Computed values

DFT (LDA) gives Ge$_{2}$SiN$_{4}$ [Cc, monoclinic] (-2% [010] uniaxial strain) (remark: doubtful) a harmonic mean of the directional hole effective masses of 1.333 mₑ.
r²SCAN+rVV10 predicts that L10 iron palladium (remark: doubtful: it includes the strain energy of another functional's geometry) has a ΔE$_{f}$ of -0.12 eV atom⁻¹.
SevenNet-l3i5 (machine-learned potential) predicts that Hf4SO7 [P1] has a bulk modulus B of 132 GPa.
optB88-vdW gives PbSiP$_{2}$ [R3m, rhombohedral] (-0.8% (0001) biaxial strain) an atomic volume of 26.9 A^3/atom.